First-principles data

crystal & functional & remark & result \\
\hline
1L-MoSSe/1L-SnS2 & HSE06 with r²SCAN's spin-orbit shift & - & calculated energy gap of SnS2 2.457 eV; calculated energy gap of MoSSe 1.938 eV \\
1L-MoSeS/1L-HfSe2 & HSE06 with r²SCAN's spin-orbit shift & - & calculated energy gap of HfSe2 1.132 eV; calculated energy gap of MoSeS 1.938 eV \\
1L-BiOI/1L-WSi2N4 & HSE06 with r²SCAN's spin-orbit shift & - & calculated energy gap of WSi2N4 2.730 eV; calculated energy gap of BiOI 2.015 eV \\
1L-PtTeSe/1L-InSe & HSE06 with r²SCAN's spin-orbit shift & - & calculated energy gap of InSe 2.388 eV; calculated energy gap of PtTeSe 1.131 eV \\
1L-MoTeSe/1L-PtSSe & HSE06 with r²SCAN's spin-orbit shift & - & calculated energy gap of PtSSe 2.111 eV; calculated energy gap of MoTeSe 1.592 eV \\
1L-InSe/1L-Mo0.5W0.5S2 & HSE06 with r²SCAN's spin-orbit shift & - & calculated energy gap of Mo0.5W0.5S2 2.051 eV; calculated energy gap of InSe 2.388 eV \\
1L-Mo0.25W0.75Se2/1L-PtSTe & HSE06 with r²SCAN's spin-orbit shift & - & calculated energy gap of PtSTe 1.230 eV; calculated energy gap of Mo0.25W0.75Se2 1.741 eV \\
1L-TiNBr/1L-In2Se3-tet & HSE06 with r²SCAN's spin-orbit shift & unreliable, as it has next to no gap & calculated energy gap of In2Se3-tet 1.504 eV; calculated energy gap of TiNBr 1.597 eV \\